Simulation summary

Task: estimate the DFT (LDA) result for ZrHfSr2S2O4 (I4/m, No. 87) (remark: doubtful: the cell and its end members may not have kept one structure).
Answer: ΔH_mix relative to Sr2HfZrO6 (I4/m) and Sr2HfZrS6 (I4/m) 113.4 meV/atom

Task: estimate the DFT (LDA) result for ZrHfSr2S5O (Cm, No. 8) (remark: doubtful: the cell and its end members may not have kept one structure).
Answer: ΔH_mix relative to Sr2HfZrO6 (I4/m) and Sr2HfZrS6 (I4/m) 32.10 meV/atom